Calculated properties

BiB₂O₄(OH) (P3₁)
functional: DFT (r2SCAN)
Bi-projected mean phonon frequency: 96 cm-1
H-projected mean phonon frequency: 1750 cm-1
B-projected mean phonon frequency: 842 cm-1
O-projected mean phonon frequency: 527 cm-1